Ba5AuAg4 (space group P4/mmm) | DFT (r2SCAN) | DOS within ~0.2 eV of EF: 0.861 states/eV per atom
Sr2ZrTiO6 (space group C2/m), Rb substituting for Sr, 1 in 6 | r2SCAN+D3(BJ) | computed largest gap near EF: 3.121 eV | computed HOMO-LUMO energy gap ΔEHL: 0.000 eV
Ga1 In2 Sr4 (101̄1) surface (space group R3̄m), 9.5 Å film | HSEsol | work function Φ: 2.78 eV
copper chromate (CuCrO₄) (space group Cmcm) | BEEF-vdW | computed energy gap: 0.00 eV
brownmillerite C2A, niobium substituting for calcium (Nb(Ca)), 1 in 8 | DD-r2SCANH (remark: doubtful) | computed largest gap near EF: 3.604 eV
Zn8Te3Se5 (space group Cm) | PET-MAD-S 1.6+D3(BJ) (machine-learned potential) | formation energy: -0.62 eV per atom
Au1 In1 Sc1, thin film exposing the (112̄0) face, about 9 Å thick, with Ga for the outermost In | DFT (PBEsol) | DOS within ~0.2 eV of EF: 1.011 states/eV per atom
Pb2 S1 Sn1 Te2 (space group P3m1) | MS1 | computed energy gap: 0.49 eV
La2Cu2GeSn (space group P-6m2), (11-20) surface, 6.6 Å film | DFT (r2SCAN) | E_surf: 1.28 J m-2
ordered CsCuS₀.₅Se₀.₅ (space group Amm2) | DFT (PBEsol) | formation energy: -0.73 eV per atom
Ag1 Al5 Cu1 Pt1 (space group Cmcm) | DFT (r2SCAN) | mass per unit volume: 6.939 g/cm^3 | nearest-neighbor distance averaged over all atoms: 2.696 Å | lattice constant a: 5.602 Å | b lattice parameter: 15.24 Å | unit cell dimension c: 5.622 Å | average distance between Ag and its 12 nearest neighbours: 2.766 Å
Co6 Ni1 Pd2 (space group C2/m) | EAM (force field) | elastic-constant Debye temperature TD: 353.3 K
B2 La1 O6 Sc1 (space group R3̄), yttrium substituting for lanthanum (Y(La)), 1 in 4 | DFT (r2SCAN) | computed largest gap near EF: 5.213 eV | computed HOMO-LUMO energy gap ΔEHL: 5.213 eV
MnAu6Ag2 (space group C2/m) | DFT (r2SCAN) | smallest interatomic separation: 2.850 Å
Rb2PdSSe (space group Cmc21), neutral Rb vacancy (9-fold site), 30-atom cell | DD-r2SCANH | computed largest gap near EF: 1.608 eV | maximum atom-resolved spin moment: 0.224 μ_B
Co3 Rh2 Ru2 (112̄0) surface (space group R3m), 6.5 Å film | vdW-DF2 (remark: doubtful: it includes the strain energy of another functional's geometry) | E_surf: 1.81 J m-2
4H-tin(IV) sulfide | r2SCAN+rVV10 | lattice constant a: 3.663 Å | unit cell dimension c: 11.94 Å [expt.: a = 3.645 Å (4H)]
Ba2 Na1 O9 Ta3 (space group P3̄m1), neutral vacant oxygen site (Va(O)) (5-fold site), 30-atom cell | DFT (PBEsol) | DOS within ~0.4 eV of EF: 0.259 states/eV per atom
Cu3 Ni3 S8 (space group R3̄m), lithium substituting for copper (Li(Cu)) (6-fold site), 1 in 6 | HSEsol | DOS within ~0.4 eV of EF: 0.317 states/eV per atom
V4SbSe8 (space group F-43m), (001) surface, 15.3 Å film | HISS | magnetic moment: 0.60 μB per atom
trichromium silicide (Cr₃Si) (space group Pm3̄n), palladium substituting for chromium (Pd(Cr)), 1 in 24 | HISS | DOS within ~0.4 eV of EF: 0.436 states/eV per atom
manganese monosulfide (MnS) (space group Cmc2₁), chlorine substituting for sulfur (Cl(S)), 1 in 16 | DFT (r2SCAN) (remark: doubtful) | total magnetization of the cell: 0.163 μ_B | maximum atom-resolved spin moment: 4.181 μ_B
D019 MoCo₃ (space group P6₃/mmc), manganese substituting for molybdenum (Mn(Mo)), 1 in 6 | DFT (PBEsol) | substitutional energy: 0.88 eV
Rb2OsF6 (space group P-3m1), neutral Rb vacancy, 27-atom cell | M06-SX | total magnetization of the cell: 7 μ_B
Cu4 O3 (space group I4₁/amd), arsenic substituting for oxygen (As(O)) (site 1 of 2), 1 in 12 | DFT (r2SCAN) | lattice constant a: 5.952 Å | unit cell dimension c: 9.957 Å | avg. dopant–NN distance (4 neighbors): 2.187 Å | relative change in volume per atom: 6.368 %
Cu4 Pd1 Zn5, thin film exposing the (110) face, about 8 Å thick, with Mg for the outermost Zn | DFT (r2SCAN) (remark: doubtful) | DOS within ~0.2 eV of EF: 0.366 states/eV per atom
UFe8Al4 (space group C2/m), neutral U-on-Fe antisite (site 2 of 2), 26-atom cell | rMS-RPBEl (remark: doubtful) | DOS within ~0.4 eV of EF: 0.775 states/eV per atom | spin polarization around the Fermi energy: -31.50 % | total magnetization of the cell: 20.19 μ_B | maximum atom-resolved spin moment: 2.401 μ_B
Ni1 Pt1 Ta4 (space group I422) | hybrid DFT (HSE06) | computed energy gap: 0.00 eV
barium vanadium trisulfide (BaVS₃), thin film exposing the (110) face, about 11 Å thick, with O for the outermost S | DFT (r2SCAN) (remark: doubtful) | conduction band minimum below the vacuum level: 3.32 eV
Ir3 Ti2 Zr3 (space group P6₃/mcm), neutral vacant iridium site (Va(Ir)), 32-atom cell, from the pure elements | hybrid DFT (HSE06) (remark: doubtful: it includes the strain energy of another functional's geometry) | formation enthalpy: 3.96 eV
Sn6SiGe3 (space group Imm2) | DFT (PBEsol) | formation energy: 0.06 eV per atom
As1 Pt5 Tl1 (space group P4/mmm), neutral vacant platinum site (Va(Pt)) (12-fold site), 28-atom cell, from the pure elements | vdW-DF-C09 (remark: doubtful: it includes the strain energy of another functional's geometry) | formation enthalpy: 0.62 eV